Compound & Space group & Theory & Energy per atom referenced to the P63/mmc structure [meV atom⁻¹] \\
\hline
orthorhombic BN & Fmm2 & RPA@r²SCAN & -1.24 \\